crystal	symmetry	system	method	ΔH_f [eV atom⁻¹]	experimental value
Bi2PtO6	P-31c	-	r²SCAN+rVV10	-1.01	-
Sr3As2	R-3c, No. 167	spin-restricted	r2SCAN	-1.31	Sr3As2 (phase not stated): formation enthalpy -147.3 kcal/mol (298 K)
Sc2Pd5Bi3	Pc, No. 7	-	r²SCAN+rVV10	-0.62	-
tialite (Al2TiO5)	-	-	HSE06	-3.16	formation enthalpy -2625.5 kJ/mol (298 K)